Simulation summary

β-Si3N4 [P63/m], interstitial Fe, net spin 2 μB at charge 0 and 3 μB at charge -1, in a metastable form at charge -1 by r2SCAN meta-GGA (remark: from an extrapolated curve; such values missed their lab check) → Franck–Condon relaxation energy in charge state -1 after a vertical transition from charge state 0 1.14 eV, HR factor, q = -1, starting at the q = 0 geometry 27
diamond cubic elemental silicon, technetium interstitial, M$_{tot}$ = 1 μ_B at q = 0, M$_{tot}$ = 2 μ_B at q = -1 by r2SCAN meta-GGA (remark: such values missed their lab check) → Franck–Condon relaxation energy in charge state 0 after a vertical transition from charge state -1 0.02 eV, HR factor, q = 0, starting at the q = -1 geometry 0.54, effective vibrational quantum ħΩ at charge 0 along the generalized coordinate Q between charge states 0 and -1 29 meV, Franck–Condon relaxation energy in charge state -1 after a vertical transition from charge state 0 0.02 eV, HR factor, q = -1, starting at the q = 0 geometry 0.53, effective vibrational quantum ħΩ at charge -1 along the generalized coordinate Q between charge states 0 and -1 29 meV
β-gallium sesquioxide [C2/m], nitrogen interstitial, μ$_{tot}$(q = +1) = 2 μB, μ$_{tot}$(q = 0) = 1 μB, q = +1 in a metastable atomic configuration by HSE06 hybrid DFT (remark: such values missed their lab check) → Franck–Condon relaxation energy in charge state +1 after a vertical transition from charge state 0 1.34 eV, HR factor, q = +1, starting at the q = 0 geometry 34, effective vibrational quantum ħΩ at charge +1 along the generalized coordinate Q between charge states +1 and 0 34 meV, Franck–Condon relaxation energy in charge state 0 after a vertical transition from charge state +1 1.52 eV, HR factor, q = 0, starting at the q = +1 geometry 33, effective vibrational quantum ħΩ at charge 0 along the generalized coordinate Q between charge states +1 and 0 42 meV
4H-carborundum, gold replacing silicon, h configuration on the Si sublattice, M(q = -1) = 2 μ_B, M(q = -2) = 1 μ_B by r2SCAN meta-GGA (remark: such values missed their lab check) → Franck–Condon relaxation energy in charge state -1 after a vertical transition from charge state -2 0.25 eV, HR factor, q = -1, starting at the q = -2 geometry 5.4, effective vibrational quantum ħΩ at charge -1 along the generalized coordinate Q between charge states -1 and -2 34 meV, Franck–Condon relaxation energy in charge state -2 after a vertical transition from charge state -1 0.25 eV, HR factor, q = -2, starting at the q = -1 geometry 5.3, effective vibrational quantum ħΩ at charge -2 along the generalized coordinate Q between charge states -1 and -2 34 meV
monoclinic hafnium(IV) oxide, defect pair of nitrogen replacing oxygen and the hydrogen interstitial, O site, CN = 4 (Hf), d$_{avg}$ = 2.20 Å, M = 1 μB (q = -1), 0 μB (q = -2), metastable at q = -1 by r2SCAN meta-GGA (remark: one charge is never the lowest (negative U); the pair isn't bound at some charges; such values missed their lab check) → Franck–Condon relaxation energy in charge state -1 after a vertical transition from charge state -2 1.48 eV, HR factor, q = -1, starting at the q = -2 geometry 45, effective vibrational quantum ħΩ at charge -1 along the generalized coordinate Q between charge states -1 and -2 28 meV, Franck–Condon relaxation energy in charge state -2 after a vertical transition from charge state -1 1.92 eV, HR factor, q = -2, starting at the q = -1 geometry 47, effective vibrational quantum ħΩ at charge -2 along the generalized coordinate Q between charge states -1 and -2 37 meV
indium gallium zinc oxide [P2/m], technetium replacing gallium, ordered-cation model, N↑ − N↓ equivalent to 3 μB at q = +1 and 4 μB at q = 0 by r2SCAN meta-GGA (remark: one charge would lose its carrier to a band; from an extrapolated curve; such values missed their lab check) → Franck–Condon relaxation energy in charge state 0 after a vertical transition from charge state +1 1.03 eV, HR factor, q = 0, starting at the q = +1 geometry 31
α-quartz silicon(IV) oxide, phosphorus replacing silicon, μ$_{tot}$(q = 0) = 1 μB, μ$_{tot}$(q = -1) = 0 μB, q = 0 in a metastable atomic configuration by r2SCAN meta-GGA (remark: one charge is never the lowest (negative U); such values missed their lab check) → Franck–Condon relaxation energy in charge state 0 after a vertical transition from charge state -1 3.19 eV, Franck–Condon relaxation energy in charge state -1 after a vertical transition from charge state 0 2.33 eV
sinoite (disilicon dinitride oxide), vacant nitrogen site, M$_{tot}$ = 0 μ_B at q = +3, M$_{tot}$ = 1 μ_B at q = +2 by r2SCAN meta-GGA (remark: the same atoms are lower as another defect; one charge is never the lowest (negative U); from an extrapolated curve; such values missed their lab check) → Franck–Condon relaxation energy in charge state +3 after a vertical transition from charge state +2 1.69 eV
alpha-aluminum(III) oxide, phosphorus replacing oxygen, M$_{tot}$ = 0 μ_B at q = +5, M$_{tot}$ = 1 μ_B at q = +4 by DD-r²SCAN (remark: it has rearranged away from the named sites; an unsure charge correction; such values missed their lab check) → Franck–Condon relaxation energy in charge state +5 after a vertical transition from charge state +4 1.43 eV, HR factor, q = +5, starting at the q = +4 geometry 21, effective vibrational quantum ħΩ at charge +5 along the generalized coordinate Q between charge states +5 and +4 61 meV, Franck–Condon relaxation energy in charge state +4 after a vertical transition from charge state +5 1.36 eV, HR factor, q = +4, starting at the q = +5 geometry 19, effective vibrational quantum ħΩ at charge +4 along the generalized coordinate Q between charge states +5 and +4 61 meV
α-gallium mononitride, nitrogen self-interstitial, M$_{tot}$ = 1 μ_B at q = +2, M$_{tot}$ = 2 μ_B at q = +1 by r2SCAN meta-GGA (remark: one charge would lose its carrier to a band; from an extrapolated curve; such values missed their lab check) → Franck–Condon relaxation energy in charge state +2 after a vertical transition from charge state +1 0.68 eV, HR factor, q = +2, starting at the q = +1 geometry 18
diamond (carbon), defect pair of a substitutional germanium impurity and a single vacancy, M$_{tot}$ = 2 μ_B at q = 0, M$_{tot}$ = 1 μ_B at q = -1 by r2SCAN meta-GGA (remark: such values missed their lab check) → Franck–Condon relaxation energy in charge state 0 after a vertical transition from charge state -1 0.04 eV, HR factor, q = 0, starting at the q = -1 geometry 0.36, effective vibrational quantum ħΩ at charge 0 along the generalized coordinate Q between charge states 0 and -1 107 meV, Franck–Condon relaxation energy in charge state -1 after a vertical transition from charge state 0 0.03 eV, HR factor, q = -1, starting at the q = 0 geometry 0.32, effective vibrational quantum ħΩ at charge -1 along the generalized coordinate Q between charge states 0 and -1 99 meV
monoclinic zirconium(IV) oxide [P2$_{1}$/c], rhenium replacing zirconium, M$_{tot}$ = 3 μ_B at q = 0, M$_{tot}$ = 2 μ_B at q = -1 by r2SCAN meta-GGA (remark: from an extrapolated curve; such values missed their lab check) → Franck–Condon relaxation energy in charge state -1 after a vertical transition from charge state 0 0.59 eV, HR factor, q = -1, starting at the q = 0 geometry 11
zinc-blende SiGe [F-43m], Re on Si's site, an ordered alloy, net spin 1 μB at charge 0 and 0 μB at charge -1 by r2SCAN meta-GGA (remark: such values missed their lab check) → Franck–Condon relaxation energy in charge state 0 after a vertical transition from charge state -1 0.04 eV, HR factor, q = 0, starting at the q = -1 geometry 1.6, effective vibrational quantum ħΩ at charge 0 along the generalized coordinate Q between charge states 0 and -1 25 meV, Franck–Condon relaxation energy in charge state -1 after a vertical transition from charge state 0 0.04 eV, HR factor, q = -1, starting at the q = 0 geometry 1.6, effective vibrational quantum ħΩ at charge -1 along the generalized coordinate Q between charge states 0 and -1 26 meV